Calculated properties

We ran DFT-PBEsol on CsLuTe2 (space group P6_3/mmc, No. 194) and found that its average volume per atom is 36 Å3/atom.
We ran DFT-r2SCAN on antimony incorporated on the tin sublattice in stannite-type Cu2MnSnSe4 (on 1 of 4 sublattice sites) and found that its ΔE_sub is 1.1 eV.